Computed values

With HSE06 on r²SCAN+rVV10 geometries, we obtain for an M-phase (P21/c) HfO2 (010) film with 6 layers of metal ions and vacuum on both sides (with 2 H2O taken up on each face per 26 Å² cell) (remark: not checked against measurements; sensitive to the arrangement of H) an absolute vacuum-level difference between the two surfaces of 0.00 eV and an IE shift vs. bare film (from bulk Ev, avg. of both faces) of -2.33 eV.
With ωB97M-V without VV10//ωB97X-D3(BJ), we obtain for gaseous Ga(acac)2 (name: bis(acetylacetonato)gallium) (remark: not checked against measurements) an isotropic static electronic polarizability of 25.1 Å³.
Calculations on an Rh vacancy in the (331) surface of fcc Rh (ideal cut) with RPBE (remark: the same calculation in r2SCAN missed its lab check on pure metals' adatoms) yield an energy barrier to migration parallel to [-110] of 1.06 eV, an Ea (E_f + Em) for diffusion along [-110] of 1.58 eV, a migration energy Em for motion across [-110] of 1.85 eV and a diffusion activation energy EA ⊥ [-110] (formation plus migration) of 2.36 eV.
With DD-PBE0 on HSE06 geometries, we obtain for B on Si's site next to C on N's site in β-Si3N4 in P63/m (charge +1, spin 1/2, on the N site with 3 Si at a mean 1.73 Å, about C1 symmetry, nucleus: Si with 4 N at 1.70 to 1.91 Å, 2.71 Å from the atom with the most spin) a net spin within the atom's Voronoi cell of 0.010 electrons.
With DFT (r2SCAN), we obtain for an O atom (neighbours Ga at 1.81 Å (which has 4 O), Ga at 1.82 Å (4 O), Zn at 2.00 Å (4 O); 2.37 Å from the defect) at an O vacancy (charge +2; the missing O was bonded to 1 In, 1 Ga and 1 Zn; nearest metals Zn at 2.0 Å, In at 2.3 Å, Ga at 2.5 Å, Zn at 3.1 Å and In at 3.3 Å) in amorphous InGaZnO4 quenched at 270 K/ps (remark: not checked against measurements; a learned potential made the glass; without the cell's charged background, about 0.2 eV higher per unit of positive charge; with the core hole its sign may differ) an initial-state ΔBE(O 1s) vs. the O mean in the defect-free film of 0.82 eV and an initial-state contribution to the O 1s binding energy shift, referenced to the same atom with no defect present of 0.72 eV.
Calculations on the reaction Si-H + HF → Si-F + H2 of one molecule with one Si-H bond in silicon-rich amorphous SiN:H network in which H makes up 13% of the atoms (Si52N56H16 cell) (at one 1.48 Å bond picked as typical, with the attacked Si bonded to 1 H and 3 N, and the leaving H to 1 Si, with the molecule beside it, before it reacts) with r²SCAN+rVV10 (remark: the glass is a bond-switching model) yield an atoms-in-molecules (AIM) charge on the Si undergoing attack of 2.98 e, a net Bader charge on the departing H of -0.65 e, a Bader charge of the molecule-derived F of -0.80 e and a net Bader charge on the transferring H of 0.74 e.
Calculations on one HF molecule in amorphous SiO2 of low density (at one cell's lowest site, centred 2.63 Å from the nearest atom of the undisturbed glass, closest contact H to O 1.71 Å) with r²SCAN+rVV10 (remark: not checked against measurements; the glass is a bond-switching model) yield an incorporation energy relative to the isolated gas species (negative if bound) of -0.48 eV and a zero-point energy (ZPE) contribution to the energy of solution of 0.07 eV.
Calculations on dissociative electron capture by gaseous PdI2 to give PdI + I⁻ with r²SCAN-D4//ωB97X-D3(BJ) (remark: not checked against measurements) yield a thermochemical threshold Eth(0 K) of -1.15 eV.
Calculations on orthorhombic Ca1 Pb1 Pd1 in Pnma, orthorhombic (r2SCAN structure, axes b < a < c) with DFT (PBEsol) yield a ρ₀λ product along a (constant mean free path approximation) of 22.7 ×10⁻¹⁶ Ω m², a ρ₀λ product along b (constant mean free path approximation) of 19.2 ×10⁻¹⁶ Ω m², a c-axis ρ₀λ figure of merit in the constant-mean-free-path approximation of 17.0 ×10⁻¹⁶ Ω m² and a ρλ (constant λ, from direction-averaged σ) of 19.3 ×10⁻¹⁶ Ω m².
With r²SCAN-D4/SMD//B3LYP-D4 with 12 explicit outer waters, we obtain for the ligand-exchange equilibrium [MoF3(OH)(H2O)2] + HF ⇌ [MoF4(H2O)2] + H2O in water (remark: not checked against measurements, and ωB97M-V/SMD's mean absolute error on binding constants is 1.8 log units) a log10 equilibrium constant (25 °C) of 2.1.
Calculations on orthorhombic La3 Pd5 Si1 in Imma, orthorhombic (r2SCAN structure, axes a < c < b) with LAK yield a Fermi velocity averaged over the Fermi surface of 3.33 ×10⁵ m/s.
Calculations on the band of the antisymmetric Si-Cl stretch of Cl bonded to Si (one mode per cell) at the reacting site after the step SiH2Cl2(g) → SiHCl2* + H* (at two bonded surface atoms (bare Ge and bare Ge)) on H-terminated Si(110) (apart from the reaction site) (1.3 nm² cell) with DFT (PBEsol) (remark: not checked against measurements; the product may have lower forms) yield an IIR per cell (E ⊥ surface) of 0.1 km/mol.
Calculations on a Zn atom (bonded to 4 O at 1.92 to 2.05 Å) in Ga-Zn-O in the amorphous phase (Ga:Zn at. ratio 1:5) (defect-free, quenched sample 2) with HSE06 on r²SCAN geometries (remark: such values missed their lab check; a learned potential made the glass) yield a ⁶⁷Zn quadrupolar coupling constant C_Q of 22.5 MHz.
Calculations on the gas-phase dissociative electron attachment e⁻ + MoCl4(OiPr) → MoCl3(OiPr) + Cl⁻ with PBE0-D3(BJ)//ωB97X-D3(BJ) (remark: not checked against measurements) yield a thermochemical threshold Eth(0 K) of -1.11 eV.
With DD-PBE0 on HSE06 geometries, we obtain for Si on Ga's site next to interstitial O in beta-Ga2O3 in C2/m (charge 0, spin 1/2, on the Ga site with 4 O at a mean 1.84 Å, about C1 symmetry, nucleus: Ga with 6 O at 1.93 to 2.12 Å, 2.6 Å from the atom with the most spin) (remark: this charge is never the stable one; the isotropic part lacks core polarization) an isotropic hyperfine parameter a(⁶⁹Ga) of -21.6 MHz and a b(⁶⁹Ga) (axial hf term, A∥ = a + 2b) of -0.52 MHz.
Calculations on the Ge–H bond-breaking reaction between the OH⁻ anion and the Ge model cluster GeH(GeH3)2-H with water as solvent (4 further explicit waters, etchant at 1 mol/L, direct path with no adduct) with ωB97M-V/SMD//B3LYP-D4 (remark: this method missed its lab check; the change with temperature is unreliable; ωB97M-V's barriers for Ge and SiGe are far above those from measured etch rates) yield a Δ‡G at 80 °C (greatest increase from the reactants or any preceding local minimum) of 129.5 kJ/mol and a log10 of the Eyring rate constant per bond (s⁻¹) at 80 °C and 1 M etchant of -6.3.
With rev-vdW-DF2, we obtain for CCN(a) → CN(a) + C(a) on the ruthenium (10-15) surface (remark: this method missed its lab check) a barrier height from the adsorbed reactant to the transition state of 1.10 eV.
Calculations on a Ge dangling bond (backed by two O and one Ge) with added F near the interface of GeO2 on Ge(001) (model 2) (1.2 Å into the amorphous GeO2 from interface 1) with hybrid DFT (HSE06) (remark: one site in one model) yield a total spin magnetization in charge state 0 of 0.00 μ_B, a d(F–Ge), shortest bond of the F atom, q = 0 of 1.73 Å and a net atomic charge on the F atom from IAO population analysis, charge state 0 of -0.51 e.
Calculations on Li7Ge2 in Cmmm (r2SCAN structure, axes c < a < b) with hybrid DFT (HSE06) yield a Fermi velocity averaged over the Fermi surface of 6.63 ×10⁵ m/s.
Calculations on the polar Pca2₁ phase of HfO2 with 6.25 cat.% Al and compensating vacancies on 1.56% of O sites ((111) film at +1% biaxial strain, one quasi-random Hf30Al2O63 cell, single domain, axis 1 the long one and 3 along the polarization as counted from fluorite) with DFT (PBEsol) (remark: not checked against measurements) yield a 33 component of the piezoelectric stress tensor e of -1.34 C m⁻², a 31 component of the piezoelectric stress tensor e of -2.23 C m⁻², a 32 component of the piezoelectric stress tensor e of -1.65 C m⁻², a 15 component of the piezoelectric stress tensor e of -0.42 C m⁻² and a 24 component of the piezoelectric stress tensor e of 0.78 C m⁻².
With r²SCAN-D4/SMD//B3LYP-D4, we obtain for the aqueous cleavage of the Ta-O bond of TaO(OH)2-OTaO(OH)2 (a cluster model of Ta2O5) by acid hydrolysis with H3O⁺ (1 further explicit water, etchant at 1 mol/L, hydrolysis) (remark: this method missed its lab check; the change with temperature is unreliable; rough, as its top isn't a saddle; the metal has fewer neighbors than in many solids, so may react far more easily than its film; the metal may hold too few waters; with so few waters the separated reactants lie too high, so the etchant seems too reactive; ωB97M-V's barriers on metals are below measured ones; forms with a further bridge, which can be much lower, were left out) a log10 of the Eyring rate constant per bond (s⁻¹) at 80 °C and 1 M etchant of 4.8 and a log10 of the Eyring rate constant per bond (s⁻¹) at 160 °C and 1 M etchant of 6.1.
Calculations on an O atom (bonded to 3 In and 1 Zn; 2.68 Å from the defect) at an O vacancy (charge 0; the missing O was bonded to 1 In and 2 Zn; nearest metals In at 1.2 Å, Zn at 2.3 Å, Zn at 2.4 Å, In at 3.0 Å and Zn at 3.1 Å) in amorphous In-Ga-Zn oxide (In:Ga:Zn = 2:1:3) with DFT (r2SCAN) (remark: not checked against measurements; a learned potential made the glass; includes a lasting rearrangement of the glass; with the core hole its sign may differ) yield an initial-state ΔBE(O 1s) vs. the O mean in the defect-free film of -0.15 eV and an initial-state contribution to the O 1s binding energy shift, referenced to the same atom with no defect present of -0.11 eV.
With optB88-vdW//rev-vdW-DF2, we obtain for MoOBr2 adsorbed on the Mo(110) surface precovered with 8.0 × 10^14 O atoms/cm² (1.12 nm² cell) (remark: the same calculation in rev-vdW-DF2 missed its lab check on clean surfaces; an adsorbed state may be short-lived) a change in adsorption energy relative to the clean surface (positive = weaker binding) of 1.36 eV.
Calculations on the gas-phase reaction BMe2(nBu) → BMe2 + nBu with ωB97M-V//PBE0-D3(BJ) (remark: not checked against measurements) yield a bond dissociation enthalpy at 298 K of 425.9 kJ/mol, a reaction free energy at 298 K and 1 bar of 369 kJ/mol, a reaction free energy at 500 K and 1 bar of 328 kJ/mol and a reaction free energy at 700 K and 1 bar of 288 kJ/mol.
Calculations on the reaction [C2H3O2]* + HfCl4 → Cl* + [C2H3O2]HfCl3* at a full inhibitor layer of acetic acid (bound by AcOH + OH* → C2H3O2* + H2O; 5.4 per nm²) on amorphous Al2O3 surface with an OH density of 7.2 nm⁻² (1.11 nm² cell, gas at 10 Pa) with transition-state theory on r²SCAN+rVV10 (remark: not checked against measurements; one patch of a glass that a learned potential made; the product can fall back, so it assumes a further step that takes 1 s; the reference layer relaxed to a lower form; the slab has a lower form; with estimated vibrations) yield a log10 of the site-normalized net reaction rate in s⁻¹ at 150 °C, with competing channels neglected of -24.6, a log10 of the site-normalized net reaction rate in s⁻¹ at 250 °C, with competing channels neglected of -19.9 and a log10 of the site-normalized net reaction rate in s⁻¹ at 350 °C, with competing channels neglected of -17.1.
Calculations on gaseous ZrCp2Cl (name: chlorobis(cyclopentadienyl)zirconium) with ωB97X-D3(BJ) yield a minimum Zr–C distance between central atom and ligand of 2.462 Å, a longest Zr–C distance from the central atom to a ligand of 2.503 Å, an interatomic distance d(Zr-Cl) of 2.417 Å, a ∠Cl–Zr–Cp of 112 deg and a Cp(centroid)–Zr–Cp(centroid) angle of 136 deg.
Calculations on the reaction Mo(NtBu)2(NMe2)2 → Mo(NtBu)2(NMe2)* + NMe2* (Mo(NtBu)2(NMe2)2 = bis(tert-butylimido)bis(dimethylamido)molybdenum) at a full inhibitor layer of pyridine (bound by pyridine → C5H4N* + ½ H2; 4.5 per nm²) on bare TiN(100) (1.78 nm² cell) with r²SCAN+rVV10 (remark: not checked against measurements; a structure isn't fully relaxed; from a constrained structure, not a true saddle) yield a transition-state energy relative to the separated reactants of 3.32 eV, a barrier height measured from the adsorbed state of 4.03 eV and a shift of the transition-state energy by the inhibitor, inhibited less uninhibited surface, each at its best site of 6.34 eV.
With DFT (r2SCAN), we obtain for interstitial Co in a-SiN:H with 20 at.% H (charge 0, mean over cells' lowest sites) (remark: not checked against measurements; the glass is a bond-switching model; the glass settled further in some cells) an E_sol vs. bulk Co of 1.66 eV and an insertion energy relative to an isolated Co atom of -2.96 eV.
Calculations on the reaction Si-Si + H2O → Si-OH + H-Si of one molecule with one Si-Si bond in SiOₓ glass (x = 1.75, simulated as Si40O70) (at one 2.29 Å bond picked for a low transition state and as typical, with the attacked Si bonded to 3 O and 1 Si, and the leaving Si to 3 O and 1 Si at angles of 100°, 109° and 120° to the bond) with transition-state theory on r²SCAN+rVV10 (remark: not checked against measurements; the glass is a bond-switching model; other bonds change too; may be several orders of magnitude too high; no tunnelling or back reaction) yield a log₁₀ k (k in s⁻¹, from the reactant complex, 25 °C) of -9.7 and a common logarithm of the rate per bond in s⁻¹ at sorption equilibrium with 1 bar of gas at 25 °C of -22.6.
With HISS + one-dimensional multiphonon theory with HSE06 coupling, we obtain for Mo_Zr in monoclinic zirconia in P21/c, monoclinic (net spin 0 μB at charge +2 and 1 μB at charge +1) (remark: the host also self-traps holes; other routes probably dominate; depends on where the coupling is taken; such values missed their lab check badly, and real capture can be far faster) a σp(T = 300 K) for direct multiphonon capture of a hole at a defect of charge +1 of 1.4e-23 cm².
With binary-encounter-Bethe (BEB) theory on Hartree-Fock orbitals with an ωB97M-V threshold, we obtain for gaseous Ir(SiH3)(CO)4 (name: tetracarbonyl(silyl)iridium) (remark: not checked against measurements; Hartree-Fock's electronic state may differ from DFT's) an electron-impact TICS at 70 eV of 18.7 Å², an electron-impact TICS at 100 eV of 18.8 Å², an electron-impact TICS at 200 eV of 15.7 Å², an electron-impact TICS at 500 eV of 9.63 Å² and an electron-impact TICS at 1000 eV of 5.94 Å².
Calculations on the gas-phase dissociation MoCl4(OH)⁻ → MoCl4 + OH⁻ with ωB97M-V//ωB97X-D3(BJ) (remark: not checked against measurements) yield a 0 K dissociation energy of 4.85 eV.